DFT results

1. barium-doped HfO2 in the polar Pca2_1 phase, Ba on 3.12% of cation sites with compensating V_O on 1.56% of O sites, (001) film at -1% biaxial strain, one quasi-random Hf31BaO63 cell, uniform polarization reversal with oxygen crossing the cation planes, through Pbcm: HSE06 on r2SCAN+rVV10 geometries (remark: not checked against measurements) switching barrier 173.7 meV per formula unit